Formula  Space group  System  Theory  Remark  Effective activation energy at 300 °C of diffusion by the Sc vacancy, formation plus migration (along b) [eV]  Effective activation energy at 300 °C of diffusion by the Sc antisite-vacancy pair, formation plus migration (along b) [eV]  Effective activation energy at 300 °C of diffusion by the Sc interstitial, formation plus migration (along b) [eV]
ScSi (scandium monosilicide)  Cmcm, No. 63  off-stoichiometric, +0.2 at.% Sc  RPBE + dilute-defect thermodynamics  the same calculation in r2SCAN missed its lab check on diffusion in compounds  6.15  3.45  5.52